Task: estimate the DFT (LDA) result for VZrCN (R-3m, no. 166) (remark: doubtful: it includes the strain energy of another functional's geometry).
Answer: heat of formation -1.20 eV/atom

Task: estimate the PET-MAD-S 1.6 (machine-learned potential) result for Cu5Zn2Al (I4/mmm, no. 139).
Answer: second-order elastic constant C44 101.3 GPa, Poisson's ratio (Voigt–Reuss–Hill average) 0.302, speed of sound (longitudinal, polycrystalline) 4.915 km/s, polycrystalline shear wave velocity 2.618 km/s and Debye temperature from elastic constants 377.6 K

Task: estimate the MEAM (force field) result for MoPt8 (I4/mmm, no. 139) (remark: without LO-TO splitting).
Answer: top zone-centre optical mode 186 cm⁻¹

Q: What does PBEsol+SOC give for TaMn2Co3 (Cmmm)?
A: The N(E) within ~0.4 eV of E_F is 0.641 states/eV per atom, the max. atomic spin moment m_s is 3.179 Bohr magnetons and the maximum absolute local orbital moment is 0.060 Bohr magnetons.

Q: What does mBEEF give for the point defect Sb_In (q = 0) (site 3 of 8) in In8P6AsSb (Pm, no. 6) (32-atom supercell, referenced to the pure elements) (remark: doubtful: it includes the strain energy of another functional's geometry)?
A: The formation enthalpy is 1.93 eV.

Q: What does DFT-r2SCAN give for Zr4In2AlGa (P4/mmm, no. 123)?
A: The a is 3.074 Å, the cell parameter along the c axis is 8.649 Å, the density is 7.023 g cm⁻³, the nearest-neighbor distance averaged over all atoms is 2.974 Å, the average distance d_avg from Al to the 12 nearest atoms is 2.985 Å and the average distance d_avg from Ga to the 12 nearest atoms is 2.985 Å.

Task: estimate the r2SCAN+rVV10 result for a SrPb2F6(1 1 0) slab (Immm, no. 71) (10.1 Å slab).
Answer: VBM depth below vacuum 6.74 eV

Q: What does DFT-PBEsol give for YSc5Ni2Zn4 (C2/m)?
A: The average volume per atom is 17.6 A^3/atom.

Q: What does PET-OMat-S (machine-learned potential) give for Pb4Sn4Se2TeS5 (Pm, no. 6)?
A: The G_VRH is 13.94 GPa, the Young's modulus E in the Hill approximation is 35.29 GPa, the highest zone-center phonon frequency of the computed cell is 214.3 cm⁻¹, the excess enthalpy over a mechanical mixture of R3m Pb2Sn2SeTe3 and R3m Pb2Sn2SeS3 is 10.68 meV/atom, the Poisson's ratio (Voigt–Reuss–Hill average) is 0.266 and the speed of sound (longitudinal, polycrystalline) is 2.603 km/s.

Q: What does HISS give for a neutral As vacancy (next to 6 Ir and 3 Zr) in ZrIrAs (P31m) (27-atom cell)?
A: The N(E) within ~0.4 eV of E_F is 0.247 states/eV per atom.

Q: What does PET-OMAD-S (machine-learned potential) give for RuPt5 (P4/mmm, no. 123)?
A: The heat of formation is 0.00 eV/atom.

Task: estimate the revTPSS result for Mg4AlGa3S10 (Cm, no. 8) (remark: doubtful: it includes the strain energy of another functional's geometry).
Answer: excess enthalpy over a mechanical mixture of P-3m1 Mg2Ga2S5 and P-3m1 Mg2Al2S5 0.103 meV/atom